Calculated properties

## Fe2Mg [#194]
LDA results
density of states within about 0.4 eV of the Fermi level: 1.060 states/eV per atom
spin polarisation near the Fermi level: -20.47 %
largest spin moment on one atom: 2.137 μB

## Ca2Pd3Sb4 [I4/mmm], neutral Pd interstitial, 36-atom cell
r²SCAN results
density of states within about 0.4 eV of the Fermi level: 0.363 states/eV per atom

## Mo7N8Ru [#156], C replacing N (site 4 of 4), 1 in 16
r2SCAN+D3(BJ)-ATM results
density of states within about 0.4 eV of the Fermi level: 0.377 states/eV per atom

## Pd7Pt5 [#8]
r²SCAN results
density of states within about 0.4 eV of the Fermi level: 1.562 states/eV per atom

## Sc5Ge3 [P63/mcm]
BEEF-vdW results
density of states within about 0.4 eV of the Fermi level: 0.674 states/eV per atom

## ordered Sn0.1875Si0.3125Ge0.5 [#160], neutral Ge-site vacancy (site 8 of 8), 48-atom cell
BEEF-vdW results
density of states within about 0.4 eV of the Fermi level: 0.146 states/eV per atom

## hexagonal magnesium diboride
GGA-PBEsol results
density of states within about 0.4 eV of the Fermi level: 0.233 states/eV per atom

## Ru6GeSi5 [Pmmm], neutral Ru vacancy (14-fold site), 24-atom cell
HSE results
density of states within about 0.4 eV of the Fermi level: 0.221 states/eV per atom

## D022 niobium trialuminide, Ge replacing Al (site 2 of 2), 1 in 27
MS-B86bl results
density of states within about 0.4 eV of the Fermi level: 0.173 states/eV per atom

## tungsten monoboride [#15], Cd replacing W, 1 in 14
LDA results
density of states within about 0.4 eV of the Fermi level: 0.373 states/eV per atom

## Cu6O8Sc [#225], neutral interstitial Sc, 30-atom cell
HSE results
density of states within about 0.4 eV of the Fermi level: 0.323 states/eV per atom

## Ba4SrInAl5 [P-6m2], Y substituting for Ba (14-fold site), 1 in 12
optB88-vdW results
density of states within about 0.4 eV of the Fermi level: 0.643 states/eV per atom

## Y2Pd3Ga4Al [P-4m2], neutral Ga vacancy (site 1 of 3), 30-atom cell
MS-B86bl results
density of states within about 0.4 eV of the Fermi level: 0.459 states/eV per atom

## CuGa3Pd4Sr2 [#115], Zn replacing Pd (site 1 of 3), 12.5% Zn
GGA-PBEsol results
density of states within about 0.4 eV of the Fermi level: 0.461 states/eV per atom

## Ge4SiSn [#1], In replacing Sn (next to 2 Ge and 2 Si), 1 in 4
rev-vdW-DF2 results
density of states within about 0.4 eV of the Fermi level: 0.160 states/eV per atom

## 1T-niobium ditelluride [#164]
r2SCAN+D3(BJ) results
density of states within about 0.4 eV of the Fermi level: 0.577 states/eV per atom